WC gives Al2Ga3InN6 (Pmm2) a hole mass (harmonic mean over directions) of 0.606 m_e.
HSE06 predicts that In2ZnZr (P4/mmm) has a bulk modulus of 92 GPa.